First-principles data

MnFe2Co2 [Immm], (001) surface, 18.4 Å film; PBEsol (remark: doubtful); magnetic moment: 0.9 μB per atom
TiCrO4 [Cmmm], (100) surface, 9.6 Å film; optB88-vdW; magnetic moment: 0.3 μB per atom
rubidium copper bromide RbCuBr₃ [Pbcn, orthorhombic], (010) facet, 12.2 Å thick layer; r2SCAN (remark: not the ground state); magnetic moment: 0.2 μB per atom
CoAl (cobalt aluminide) [C2/m, monoclinic]; r2SCAN; magnetic moment: 0.4 μB per atom
Ti-Mn-Ga compound TiMnGa₂ [Pmmm, orthorhombic], (110) facet, 8.8 Å thick layer; PBE (remark: doubtful); magnetic moment: 0.5 μB per atom
2H-barium manganite [P6₃/mmc, hexagonal]; PBEsol (remark: not the ground state); magnetic moment: 0.6 μB per atom
IrCo3 [P-6m2]; PBE; magnetic moment: 1.2 μB per atom
bcc iron [Im-3m, cubic], (110) facet, 7.9 Å thick layer; PBEsol; magnetic moment: 2.3 μB per atom